## BaPdAgZn, (11$\bar{2}$0)-oriented film, about 9 Å thick, with Au for the outermost Ag
DFT-HSE06 results
theoretical energy band gap: 0.00 eV

## Y8CoIr3Pd2 [Pm]
DFT-HSE06 results
theoretical energy band gap: 0.00 eV

## SrSeO$_{3}$ (001) [P2$_{1}$/m], 18.7 Å film
TASK results
theoretical energy band gap: 4.83 eV

## Sc5MnCu4 [P4/mmm], (101) surface, 12.5 Å film
DFT-HSE06 results
theoretical energy band gap: 0.00 eV

## Zr$_{2}$CuSi$_{4}$ (001) [Cmcm], 7.3 Å film
DFT-HSE06 results
theoretical energy band gap: 0.00 eV

## ScSbSe2Te [Cm], sheet, 1 layer
HSE06+D3 results
theoretical energy band gap: 1.51 eV

## Ti$_{2}$NbZn$_{3}$ (110) [P4/mmm], 7.9 Å film
r2SCAN+D3(BJ) results
theoretical energy band gap: 0.00 eV

## Sc$_{5}$IrPt$_{4}$ (110) [P4/mmm], 9.3 Å film
DFT-HSE06 results
theoretical energy band gap: 0.00 eV